Computed values

orthorhombic CSe2 (#64), at 1.5 GPa
functional: rVV10
calculated energy band gap: 1.26 eV

trigonal Mo3Se3Te5V (#156)
functional: r2SCAN+rVV10
net magnetic moment μ: 0.08 μB per atom

tetragonal Se2V5 (#139)
functional: r2SCAN+D3(BJ)
density of states within about 0.2 eV of the Fermi energy: 0.833 states/eV per atom
single-crystal elastic constant C11: 252.8 GPa
single-crystal elastic constant C12: 103.6 GPa
single-crystal elastic constant C13: 34.16 GPa
single-crystal elastic constant C33: 103.9 GPa
single-crystal elastic constant C44: -10.27 GPa

triclinic C4H6Cl10Si4 (#2), at 2 GPa
functional: DFT (LDA)
calculated energy band gap: 4.90 eV